DFT results

Compound & Symmetry & Case & Functional & Remark & ω$_{max}$(Γ) [cm^-1] \\
\hline
Li6NAs & P-6m2 & - & PET-OMat-S (machine-learned potential) & without LO-TO splitting & 587 \\
LuCd & Pm$\bar{3}$m & fixed SmCd cell & MACE-MPA-0 (machine-learned potential) & without LO-TO splitting & 77 \\
CaCd$_{2}$As$_{2}$ & P$\bar{3}$m1 & under biaxial strain of +1.5% in the (0001) plane & WC & without LO-TO splitting & 190 \\
LiAgAu2Br8 & P-1 & - & SevenNet-0+D3(BJ) (machine-learned potential) & without LO-TO splitting & 234 \\
Ge3Si & R3m & -3% biaxial strain in the (10-10) plane & GFN1-xTB (tight binding) & without LO-TO splitting & 345 \\
copper silver sulfide (AgCuS) & Cmcm & under biaxial strain of -3.6% in the (010) plane & DFT-PBE & without LO-TO splitting & 299 \\
tungstia (WO$_{3}$) & P$\bar{4}$2$_{1}$m & under uniaxial strain of +1% in the [110] direction & DFT-PBEsol & without LO-TO splitting & 1032 \\
BST 50/50 (BaSrTi$_{2}$O$_{6}$) & Amm2 & under biaxial strain of -2.4% in the (001) plane & rigid-ion Morse (force field) & doubtful; without LO-TO splitting & 742 \\
palladium diarsenide (PdAs$_{2}$) & I4/mmm & under biaxial strain of +2.4% in the (001) plane & PBE+D3(BJ) & without LO-TO splitting & 160 \\
HfCoSi & F$\bar{4}$3m & - & DFT-PBEsol & without LO-TO splitting & 271 \\
Ag$_{5}$In$_{3}$Bi$_{4}$ & Pmm2 & - & PET-OMat-S (machine-learned potential) & without LO-TO splitting & 124 \\
TiWPS & P-6m2 & - & PET-OMat-S (machine-learned potential) & without LO-TO splitting & 387 \\
MoTaS$_{4}$ & P$\bar{6}$m2 & - & rVV10 & without LO-TO splitting & 426 \\
ScGa2Al3N6 & P3m1 & - & DFT-PBE & without LO-TO splitting & 790 \\
TiTaC$_{2}$ & P4/mmm & - & DFT-r2SCAN & without LO-TO splitting & 626 \\
CdGePSb & R3m & - & PET-OMAD-S (machine-learned potential) & without LO-TO splitting & 291 \\